Formula, Space group, System, Method, Remark, Result
"V-substituted 2H-WS2 (P63/mmc, 12.5% of the W sublattice, 2.3×10²¹ dopants/cm³)", -, "bulk layered structure, periodically repeated neutral impurities, r2SCAN+rVV10 lattice of the pure host, spin-orbit coupling not included", r²SCAN on r²SCAN+rVV10 geometries, not checked against measurements, mean energy of the second-lowest majority-spin V d level in the valence band (above the valence band edge) -0.580 eV; bottom of the second-lowest majority-spin V d level in the valence band (above the valence band edge) -0.740 eV; top of the second-lowest majority-spin V d level in the valence band (above the valence band edge) -0.030 eV; filling of the second-lowest majority-spin V d level in the valence band 53 %; share on V of the second-lowest majority-spin V d level in the valence band 31 %
Cu, Fm-3m, "[010] step on the (100) surface, obtained from the unreconstructed stepped (501) surface with single-layer steps and 8.9 Å terraces", r²SCAN+rVV10 on rescaled PBEsol geometries, this method missed its lab check, step formation energy E_step per unit cell along the step 327 meV; step energy per unit length 91.7 meV/Å
Si-I, -, "H(i)-C(Si), charge 0, spin 1/2, about C3v symmetry, nucleus: Si with 4 Si at 2.35 to 2.37 Å, 3.86 Å from the atom with the most spin, mean of 6 alike", HSE, -, Voronoi atomic spin population ρ 0.006 electrons; integrated s spin density inside the atomic PAW sphere 0.001 electrons; p-projected spin magnetization within the atom's PAW sphere 0.002 electrons
"4H-SiC(0001), with one H on each top Si atom", -, "tetrakis(dimethylamido)hafnium adsorbed, 0.98 nm² cell", r²SCAN+rVV10, on the hexagonally stacked one of this polytype's two terraces, "change in the cell's dipole moment on adsorption (positive if its positive end points outward) 0.03 e Å; zero-point correction to the adsorption energy, ΔE_ZPE 0.03 eV; entropy of adsorption in the harmonic approximation at 250 °C and 1 bar -215 J/(mol K)"